First-principles data

- diffusion of the interstitial C along the coincidence interface of Al3Sc(111) with N-terminated TiN(111), matched at 1:4 surface cells, rotated by 0°, TiN strained by -3.4% and -3.4%: RPBE (remark: the same calculation in r2SCAN missed its lab check; an idealized interface) migration barrier E_m, [10-1] direction 1.02 eV, migration barrier E_m, [-12-1] direction 1.02 eV, lowest-direction migration energy relative to bulk -0.73 eV, migration barrier in the easiest direction minus the bulk's, plus the segregation energy -0.83 eV
- TaN [P-62m], Ge migration by the interstitial mechanism: optB86b-vdW on r2SCAN geometries (remark: not checked against measurements) activation energy for migration in the [001] direction 3.83 eV, upper bound on the migration barrier for three-dimensional diffusion 3.95 eV, energy of the true interstitial relative to the lowest-energy configuration, in which it occupies a host site 2.21 eV, interstitial migration energy E_m along a path that never takes a substitutional site 1.74 eV
- hafnium nitride [Fm-3m], vacancy-assisted Ge migration, on Hf's site, paired with a vacancy of Hf: optB86b-vdW on r2SCAN geometries (remark: not checked against measurements; activation energies built on it missed their lab check) 3D migration barrier 3.38 eV, highest saddle-point energy for solute jumps, relative to the most stable solute–vacancy pair 1.02 eV
- hexagonal germanium dioxide, migration of the Ni interstitial, path: the lowest for long-range travel along one line, charge +2: DFT (PBEsol) (remark: not checked against measurements) diffusion energy barrier 0.18 eV
- diffusion of the interstitial N along the coincidence interface of Al3Sc(111) with N-terminated WC-type TaN(0001), matched at 1:4 surface cells, rotated by 0°, TaN strained by -1.6% and -1.6%: r2SCAN meta-GGA (remark: this method missed its lab check; an idealized interface) migration barrier E_m, [10-1] direction 0.56 eV, migration barrier E_m, [-12-1] direction 0.56 eV, lowest-direction migration energy relative to bulk -0.50 eV, migration barrier in the easiest direction minus the bulk's, plus the segregation energy -0.84 eV
- diffusion of the interstitial N along the coincidence interface of RuAl(110) with Si-terminated 3C-SiC(111), matched at 13:20 surface cells, rotated by 16.1°, SiC strained by 0.8% and -1.3%: RPBE (remark: the same calculation in r2SCAN missed its lab check; an idealized interface) migration barrier E_m, [001] direction 2.05 eV, migration barrier E_m, [1-10] direction 2.05 eV, lowest-direction migration energy relative to bulk 0.41 eV, migration barrier in the easiest direction minus the bulk's, plus the segregation energy -0.87 eV
- Ta4N3 [I4/mmm], migration of the Cu interstitial, vacancy-ordered rock-salt structure: HSE06 on r2SCAN geometries (remark: not checked against measurements; a lower path may be missing; a hybrid on so coarse a k-mesh is unreliable in a metal) E_m in the (001) plane 4.38 eV
- dinickel silicide [Pnma], migration of the Nb interstitial, axes b < a < c: optB86b-vdW on r2SCAN geometries (remark: not checked against measurements; the whole cell distorts, so it may depend on the cell's size) activation energy for migration in the [010] direction 1.54 eV, 3D migration barrier 2.22 eV, formation energy of the highest transition state for Nb migration, referenced to bulk Nb 5.00 eV
- tantalum diboride [P6/mmm], vacancy-assisted Mo migration, on Ta's site, paired with a vacancy of Ta: PBEsol on r2SCAN geometries (remark: not checked against measurements; activation energies built on it missed their lab check) E_m in the (001) plane 5.91 eV, upper bound on the migration barrier for three-dimensional diffusion 8.58 eV, highest saddle-point energy for solute jumps, relative to the most stable solute–vacancy pair 5.20 eV
- diffusion of the pair of substitutional Cl and a vacancy on Al sites along the Σ3 (112)[1-10] symmetric tilt grain boundary in CsCl-type IrAl: RPBE (remark: not checked against measurements) migration barrier E_m, [1-10] direction 2.24 eV, migration barrier E_m, [11-1] direction 3.06 eV, lowest-direction migration energy relative to bulk 0.08 eV, migration barrier in the easiest direction minus the bulk's, plus the segregation energy -0.17 eV
- Ru2Al3 [I4/mmm], vacancy-assisted Zr migration, on Al's site, paired with a vacancy of Al: RPBE on r2SCAN geometries (remark: not checked against measurements; a lower, disordered structure isn't counted; an upper bound; activation energies built on it missed their lab check) E_m in the (001) plane 1.26 eV, upper bound on the migration barrier for three-dimensional diffusion 3.46 eV, highest saddle-point energy for solute jumps, relative to the most stable solute–vacancy pair 0.69 eV
- diffusion of the pair of substitutional P and a vacancy on Ti sites along the (113) twin boundary in C54 TiSi2, with a the shortest axis and c the longest: RPBE (remark: not checked against measurements; a path might leave an antisite behind; may depend on the cell's width; a lower path may exist) activation energy for in-plane migration normal to [1-10] 4.32 eV
- Si adatom on the Si-terminated (001) surface of MnP-type PdSi, ideal cut, lowest-energy termination: DFT (PBEsol) (remark: the same calculation in r2SCAN missed its lab check on pure metals' adatoms; a lower path may exist; a lower form of the defect may exist; may depend on the cell's size; this ideal face wouldn't be stable in equilibrium) hopping barrier along [010] 1.19 eV, migration energy in the [010] direction referenced to the lowest metastable state on the path 0.60 eV, transition-state energy relative to the unreconstructed defect for migration along [010] 0.98 eV, energy barrier to migration at right angles to [010] 1.41 eV, migration barrier across [010] relative to the lowest metastable state on the path 1.39 eV, transition-state energy relative to the unreconstructed defect for migration perpendicular to [010] 1.19 eV
- ruthenium monosilicide [Pm-3m], vacancy-assisted Nb migration, on Ru's site, paired with a vacancy of Ru: RPBE on r2SCAN geometries (remark: not checked against measurements; an upper bound; activation energies built on it missed their lab check) 3D migration barrier 3.02 eV, highest saddle-point energy for solute jumps, relative to the most stable solute–vacancy pair 2.11 eV
- cubic indium phosphide [F-43m], migration of the Pd interstitial, path: the lowest for long-range travel, charge 0: r2SCAN meta-GGA diffusion energy barrier 0.58 eV
- TiAl3 [I4/mmm], Rh migration by the vacancy mechanism, starting from Rh on Al's site and a vacancy of Al, whose lowest pair has Rh moved to Ti's site: r2SCAN meta-GGA (remark: not checked against measurements; activation energies built on it missed their lab check) E_m in the (001) plane 1.59 eV, upper bound on the migration barrier for three-dimensional diffusion 2.16 eV, highest saddle-point energy for solute jumps, relative to the most stable solute–vacancy pair 1.59 eV
- diffusion of the interstitial O in bulk CoSi2: DFT (PBEsol) (remark: the same calculation in r2SCAN missed its lab check) energy barrier for migration 0.89 eV
- diffusion of the pair of substitutional Ti and a vacancy on Si sites along the (110) twin boundary in MnP-type NiSi: RPBE (remark: not checked against measurements) migration barrier E_m, [001] direction 1.89 eV, migration barrier E_m, [1-10] direction 1.89 eV, lowest-direction migration energy relative to bulk 0.83 eV, migration barrier in the easiest direction minus the bulk's, plus the segregation energy -0.48 eV
- Nb [Im-3m], Sb migration by the vacancy mechanism, on Nb's site, paired with a vacancy of Nb: PBEsol on r2SCAN geometries (remark: not checked against measurements) 3D migration barrier 0.83 eV, highest saddle-point energy for solute jumps, relative to the most stable solute–vacancy pair 0.65 eV, impurity–vacancy binding energy (positive if attractive) 0.45 eV
- Ti2AlN [P63/mmc], vacancy-assisted Mn migration, on Al's site, paired with a vacancy of Al: PBEsol on r2SCAN geometries (remark: not checked against measurements; activation energies built on it missed their lab check) E_m in the (001) plane 0.78 eV, highest saddle-point energy for solute jumps, relative to the most stable solute–vacancy pair 0.71 eV
- zirconium [P63/mmc], migration of the Mn interstitial: r2SCAN meta-GGA (remark: not checked against measurements; activation energies built on it missed their lab check) activation energy for migration in the [001] direction 0.22 eV, 3D migration barrier 0.35 eV
- platinum dialuminide [Fm-3m], vacancy-assisted Re migration, on Al's site, paired with a vacancy of Al: PBEsol on r2SCAN geometries (remark: not checked against measurements; a structure wasn't relaxed in its final electronic state; activation energies built on it missed their lab check) 3D migration barrier 2.10 eV, highest saddle-point energy for solute jumps, relative to the most stable solute–vacancy pair 2.15 eV
- Ta5N6 [P63/mcm], migration of the vanadium interstitial: r2SCAN meta-GGA (remark: not checked against measurements; the ideal crystal is unstable in this method; a lower path may be missing; may be a little too low, as the path may rely on the cell's periodic images) E_m in the (001) plane 3.96 eV, upper bound on the migration barrier for three-dimensional diffusion 7.09 eV, formation energy of the highest transition state for V migration, referenced to bulk V 4.62 eV
- V2AlC [P63/mmc], Mg migration by the vacancy mechanism, on Al's site, paired with a vacancy of Al: PBEsol on r2SCAN geometries (remark: not checked against measurements; activation energies built on it missed their lab check) E_m in the (001) plane 0.85 eV, highest saddle-point energy for solute jumps, relative to the most stable solute–vacancy pair 0.79 eV
- tantalum disilicide [P6222], migration of the Re interstitial: PBEsol on r2SCAN geometries (remark: not checked against measurements) 3D migration barrier 1.65 eV, formation energy of the highest transition state for Re migration, referenced to bulk Re 6.04 eV
- diffusion of the pair of substitutional Cl and a vacancy on Si sites in bulk tetragonal WSi2: r2SCAN meta-GGA (remark: this method missed its lab check) energy barrier for migration 1.57 eV
- RuTi [Pm-3m], La migration by the vacancy mechanism, on Ti's site, paired with a vacancy of Ti: RPBE on r2SCAN geometries (remark: not checked against measurements; an upper bound; activation energies built on it missed their lab check) 3D migration barrier 2.64 eV, highest saddle-point energy for solute jumps, relative to the most stable solute–vacancy pair 0.70 eV
- diffusion of the interstitial O along the coincidence interface of tetragonal WSi2(110) with N-terminated TiN(111), matched at 4:9 surface cells, rotated by 0.2°, TiN strained by 1.2% and 0.4%: RPBE (remark: the same calculation in r2SCAN missed its lab check; an idealized interface; some host atoms leave their sites in the lowest form) migration barrier E_m, [-111] direction 1.33 eV, activation energy for in-plane migration normal to [-111] 1.33 eV, lowest-direction migration energy relative to bulk 0.45 eV, migration barrier in the easiest direction minus the bulk's, plus the segregation energy -3.34 eV
- nickel monoaluminide [Pm-3m], vacancy-assisted Y migration, starting from Y on Ni's site and a vacancy of Ni, whose lowest pair has Y moved to Al's site: PBEsol on r2SCAN geometries (remark: not checked against measurements; an upper bound; activation energies built on it missed their lab check) 3D migration barrier 2.63 eV, highest saddle-point energy for solute jumps, relative to the most stable solute–vacancy pair 0.69 eV
- Os [P63/mmc], Au migration by the vacancy mechanism, on Os's site, paired with a vacancy of Os: optB86b-vdW on r2SCAN geometries (remark: not checked against measurements) E_m in the (001) plane 3.09 eV, upper bound on the migration barrier for three-dimensional diffusion 3.28 eV, highest saddle-point energy for solute jumps, relative to the most stable solute–vacancy pair 1.75 eV, impurity–vacancy binding energy (positive if attractive) 0.61 eV
- diffusion of the interstitial H along the Σ19 (331)[1-10] symmetric tilt grain boundary in diamond-cubic Si, charge 0: HSE06 hybrid DFT (remark: not checked against measurements; a filled level lies in the conduction band, so the defect's own charge may not be the cell's) migration barrier E_m, [1-10] direction 0.54 eV, lowest-direction migration energy relative to bulk 0.14 eV, migration barrier in the easiest direction minus the bulk's, plus the segregation energy -0.32 eV
- α-titanium, Nb–vacancy pair moving on the Ti sublattice, path: the lowest for long-range travel within one plane: r2SCAN meta-GGA diffusion energy barrier 0.47 eV